r2SCAN predicts that Ca3Ag2Ga9 (Pmmn) has a formation energy of -0.43 eV per atom. r2SCAN gives YZr₂Sn (Cmcm) a shear modulus of 29 GPa and a Young's modulus of 77 GPa. r2SCAN gives F at an interstitial site in Ni₃Si₄ (R3̄m) a volume that one added F atom takes up of 14.4 Å³ and a change of the cell's net moment with one F atom added of 0.00 μB. G0W0 from r2SCAN (with r2SCAN's spin-orbit coupling added) gives CsP₅ (Pmc2₁) a calculated least direct gap by G0W0 with spin-orbit coupling of 2.38 eV and a calculated excess of the least direct gap over the band gap by G0W0 with spin-orbit coupling of 0.00 eV. r2SCAN+rVV10 predicts that Y₂MgSe₄ spinel has a volume of 27.8 Å³ per atom. r2SCAN gives the (110) surface of AgGe₃₂Si₃₁ (P4̄3m) a surface energy of 1.34 J/m². r2SCANh gives Ag₈PbCd₁₅Ga₈S₃₂ (P1) a magnetic moment of 0.00 μB per atom. DD-RSH-CAM gives Nb3Sb5O15 (Pnc2) a calculated band gap by DD-RSH-CAM of 3.39 eV. r2SCAN+rVV10 predicts that KAg₂TaSe₄ (Ama2) has a density of 5.35 g/cm³, an energy above competing phases of 18 meV/atom and a cohesive energy of 4.03 eV/atom. r2SCAN gives BaIn₄ (I4/mmm) a density of 6.53 g/cm³, an energy above competing phases of -54 meV/atom, a cohesive energy of 2.84 eV/atom and a states at Fermi level of 0.19 per eV per atom. Experimentally, B6P (R-3m) has a density of 2.599 g/cm³ (boron carbide type, 300 K, pycnometric). r2SCAN+rVV10 gives B₆P (R3̄m) a density of 2.61 g/cm³, an energy above competing phases of -184 meV/atom and a cohesive energy of 6.23 eV/atom. r2SCAN+rVV10 gives CaPr₂Te₄ (P2/m) a density of 5.38 g/cm³ and an energy above competing phases of 67 meV/atom. r2SCAN, against HSE06's band edges gives substitutional Fe on the Ga site in Ga₇BN₈ (Cm) a defect's donor level, below the conduction-band bottom of 2.78 eV, a defect's acceptor level, above the valence-band top of 2.62 eV and a defect's deepest level, from the nearer band edge of 0.77 eV. r2SCAN predicts that Ti2GaC MAX phase (P63/mmc) has a bulk modulus of 151 GPa. r2SCAN predicts that FeRh4Ge2 (R-3m) has a largest atomic moment of 3.33 μB, a magnetisation of 0.50 T, a size of the spin polarisation at Fermi level of 12 % and a lead of parallel spins over the best other order of 9 meV per magnetic atom. HSE06 with spin-orbit coupling where it matters, over all directions gives Lu3SbO7 (Cmcm) an electron effective mass of 0.44 electron masses.